Simulation summary

Fe8S4TeSe3 (space group I4mm), +3.6% uniaxial strain along [100]; vdW-DF-cx; near-Fermi-level density of states (DOS, window half-width ≈ 0.4 eV) 0.743 states/eV per atom
titanium niobium silicide (Ti<sub>3</sub>NbSi<sub>2</sub>) (space group Cmmm, no. 65); DFT-PBEsol; near-Fermi-level density of states (DOS, window half-width ≈ 0.4 eV) 0.636 states/eV per atom; configurational energy (Fmm2 ordering taken as zero) 10.63 meV per atom
Ru<sub>3</sub>FeCa<sub>2</sub>Si<sub>2</sub>P<sub>2</sub> (space group Ima2, no. 46); WC; near-Fermi-level density of states (DOS, window half-width ≈ 0.4 eV) 0.521 states/eV per atom
MnPtCu2 (space group I4/mmm), spins parallel; DFT-PBEsol; near-Fermi-level density of states (DOS, window half-width ≈ 0.4 eV) 0.425 states/eV per atom; spin polarization near E<sub>F</sub> -9.31 %; largest on-site spin moment 3.613 Bohr magnetons